formula, space group, system, method, result, experimental value
zinc-blende GaN, F-43m, "(110) surface, 4.8 Å film", HSE06@PBE, ionization potential 6.4 eV, GaN (P63mc): ionisation energy = 7.5 eV (p-type; sum of electron affinity and band gap)
B2 NiAl, Pm-3m, "neutral Ni vacancy, 32-atom cell", DFT-PBEsol, "avg. 1NN radial relaxation around the defect (+ outward, − inward) -0.046 Å; largest displacement of a host atom 0.046 Å", -
C4Ge2Si5Sn, "P3m1, trigonal", "B-on-C substitution (B_C) (site 4 of 4), 1 of 12 replaced", DFT-PBE, a 3.404 Å; c-axis lattice parameter 17.57 Å; average bond length at the dopant site (4 nearest neighbors) 2.045 Å; volumetric strain based on volume per atom 1.133 %, -
CuInNa2P2, "P-4m2, tetragonal", "(001) surface, 7.1 Å thick", DFT-PBE, mean nearest-neighbour (NN) spacing 2.766 Å; slab thickness d between the centres of the outermost atoms 4.940 Å; minimum nearest-neighbour distance 2.627 Å, -